crystal  space group  case  theory  remark  result
bare Rh(111)  -  band of the C-C stretch of CH bonded to two C and Ru (the lower in wavenumber of 2 such; one mode per cell) at the reacting site after the step RuCp2 → Ru(C5H5)* + C5H5*, 1.0 nm² cell  r²SCAN+rVV10  the product may have lower forms  mean internuclear distance r of the bonds taking part in the stretch 1.426 Å; Cartesian spring constant between the bonded atoms along the internuclear axis 28.0 eV/Å²
wurtzite ZnO  -  ruthenium replacing zinc, charge 0, spin 2, about Cs symmetry, nucleus: Zn with 4 O at 1.96 to 1.98 Å, 3.13 Å from the atom with the most spin, mean of 2 alike  HSE06  -  ⁶⁷Zn quadrupolar coupling constant C_Q 6.36 MHz; quadrupolar asymmetry parameter η_Q 0.59; atomic spin population (Voronoi partitioning) 0.005 electrons; N_s↑ − N_s↓ in the atom's PAW sphere -0.001 electrons; d contribution to the site's PAW-sphere spin magnetisation 0.004 electrons
a-HfO₂/a-InGaZn₄O₇ stack  -  O atom (bonded to 3 Zn at 1.91 to 2.21 Å and 1 In at 2.17 Å; 3.7 Å from the defect's centre; 2.8 Å into the amorphous InGaZn4O7 from the interface) at an O vacancy with added 2 H (charge +2; 1.4 Å into the amorphous InGaZn4O7 from the interface) in a stack  r²SCAN ΔSCF on HSE06 geometries  atoms' shifts narrowly missed their lab check; one small model of the interface; includes a wider rearrangement of the stack; atoms move off their sites  ΔE_B(O 1s) relative to the same atom in the defect-free system 0.22 eV
O vacancy near the a-Al₂O₃/monolayer-WSe₂ interface  -  3.2 Å into the amorphous Al2O3 from interface 1, total charge +1, reaction: H in the O vacancy → the vacancy + H on a nearby anion  HSE06+D3(BJ) + transition-state theory with a kT/h prefactor  one path at one site in one model; an end point may not be fully relaxed; may include a change elsewhere in the stack; a higher saddle may be missing; the path dips below its end; not checked against measurements  log10 k_r (s⁻¹, ZPE-corrected, T = 125 °C) 6.0; log10 k_r (s⁻¹, ZPE-corrected, T = 400 °C) 9.1
TaN  P6̄m2  (101̄0) cleavage through a layer of substitutional Pt on Ta sites, WC-type structure, 2.95 Pt per nm² or 1 per 4 primitive surface cells, neutral cell, cleaved between planes 1.70 Å apart, N-terminated on one side and Ta-terminated on the other  r²SCAN+rVV10 on r²SCAN geometries  not checked against measurements; r2SCAN probably overstates the clean faces' magnetism  W_sep(with Pt) − W_sep(pure) per Pt atom for rigid cleavage -4.90 eV; σ_max of the rigid traction–separation curve (estimated at the r²SCAN peak position) 44.1 GPa; relative shift of the maximum traction from the pure-crystal value, estimated at the opening of maximum traction in r2SCAN -32.1 %
β-Si₃N₄  -  phosphorus replacing nitrogen, 6h N site, charge -2, P relaxed off-centre, no free-carrier scattering, 1×10²⁰ cm⁻³, direction-averaged  PBEsol (partly with r²SCAN force constants) + T-matrix and Boltzmann transport  the same calculation in r2SCAN missed its lab check on dopants that give free carriers; the defect's scattering is probably a little low; this method makes the pure crystal's conductivity far too high  κ_L (300 K, boundary MFP 20 nm) 14.5 W m-1 K-1; κ_L (300 K, boundary MFP 100 nm) 25.5 W m-1 K-1; κ_L (300 K, boundary MFP 1000 nm) 43.3 W m-1 K-1
gas-phase dissociative electron attachment e⁻ + Y(OH)(OEt)2 → Y(OEt)2 + OH⁻  -  -  CCSD(T)//ωB97X-D3(BJ)  not checked against measurements  thermochemical threshold at 0 K 3.52 eV
loss of one H atom from adsorbed SiHF₃ to the Ir(100) surface, leaving SiF₃* and H*  -  -  r²SCAN+rVV10//rev-vdW-DF2  the same calculation in rev-vdW-DF2 missed its lab check; it probably has a faster way to split; no saddle was found on the path; a reactant or product has no intact minimum  maximum energy along the proposed reaction path, relative to the gas-phase reactant -0.29 eV
Mg solute at the bcc Mo Σ7 (321)[1̄11] STGB  -  on Mo sites, solute coverage 2.69 atoms/nm²  PBEsol + Landauer transport  the same calculation in r2SCAN missed its lab check on pure metals' clean boundaries; may not be converged  solute contribution to the specific grain boundary resistance 0.179 fΩ m²; AR 0.918 fΩ m²; average probability of electron reflection 53.1 %; area-normalised Landauer conductance, G/A 0.5785 ×10¹⁵ S/m²
Si  P6₃/mmc  hexagonal-diamond structure, in shear on (10-10) along [-12-10], other stresses relaxed  RPBE  -  shear component of the Cauchy stress at an imposed shear strain of 1.4% 0.94 GPa; shear component of the Cauchy stress at an imposed shear strain of 3.5% 2.30 GPa; shear component of the Cauchy stress at an imposed shear strain of 7% 4.46 GPa; shear component of the Cauchy stress at an imposed shear strain of 10.5% 6.21 GPa; shear component of the Cauchy stress at an imposed shear strain of 14% 7.71 GPa; shear component of the Cauchy stress at an imposed shear strain of 17.5% 8.83 GPa
indium gallium oxide (amorphous, 1 In per 5 Ga)  -  Ga atom (bonded to 5 O at 1.86 to 2.02 Å) (the 3rd highest in coupling of 3 such), quenched sample no. 7, free of defects  r²SCAN with semicore states  such values missed their lab check; a learned potential made the glass  ⁷¹Ga C_Q -16.5 MHz
C-type Y₂O₃  -  cobalt replacing yttrium, lowest-energy structure taken separately for each charge  r2SCAN  not checked against measurements  relaxation volume for q = -2, E_F at the VBM 3.0 Å³; relaxation volume in charge state -2 with the Fermi level at the conduction band minimum -5.7 Å³